First-principles data

untwisted double-layer MoSe2 with staggered AbA BcB stacking order, with -4% biaxial strain applied, stacking notation starts at the bottom, capitals mark anions by r2SCAN+rVV10 (remark: not checked against measurements) → areal density of electrons transferred from the bottom to the top layer 0.99 ×10¹² cm⁻²
AbA–BcB stacking of bilayer MoSSe with its Se-Mo-S sheets in Se-to-Se contact, stacking listed bottom to top, anions in uppercase by r2SCAN+rVV10 (remark: not checked against measurements) → areal density of electrons transferred from the bottom to the top layer 1.06 ×10¹² cm⁻²
untwisted double-layer MoS2 with staggered AbA BcB stacking order, with -2% biaxial strain applied, stacking notation starts at the bottom, capitals mark anions by r2SCAN+rVV10 (remark: not checked against measurements) → areal density of electrons transferred from the bottom to the top layer 1.48 ×10¹² cm⁻²